SmHg2Ga2 [I4/mmm] | PBEsol | energy to promote an f electron to empty band states (Hubbard-I limit): 6.3 eV
orthorhombic U₄As₃N₄ [Amm2] | PBEsol | energy to promote an f electron to empty band states (Hubbard-I limit): 3.2 eV
PbFCl-type PrOCl [P4/nmm] | PBEsol | energy to promote an f electron to empty band states (Hubbard-I limit): 5.6 eV
orthorhombic ScTmTeS₂ [Pmmn] | PBEsol | energy to promote an f electron to empty band states (Hubbard-I limit): 6.0 eV